Computed values

r²SCAN+rVV10 predicts that CsCu2I3 (space group Cmcm) has a formation energy per atom of -0.73 eV atom⁻¹.